DFT results

With r2SCAN+rVV10, we obtain for a (112̄0) slab of magnesium cadmium sulfide (MgCd₄S₅) [R3m, no. 160] (outermost layer MgCd₄S₅, subsurface MgCd₄S₅) an average surface stress (fxx + fyy)/2 (positive in tension) of 0.1 N/m.

Calculations on a (100) slab of strontium iridium phosphide (SrIrP) [P2₁3, no. 198] (outermost layer Ir, subsurface Sr) with r²SCAN yield an average surface stress (fxx + fyy)/2 (positive in tension) of 0.7 N/m.

With r²SCAN, we obtain for the (100) surface of YMgNi4 [F-43m] (ending in half a plane of Y over 2 Ni) an average surface stress (fxx + fyy)/2 (positive in tension) of 1.9 N/m.

With r2SCAN+rVV10, we obtain for the (101) surface of Cu2GaAlTe4 [I-42m] (ending in half a plane of Ga over Te) an average surface stress (fxx + fyy)/2 (positive in tension) of 1.1 N/m.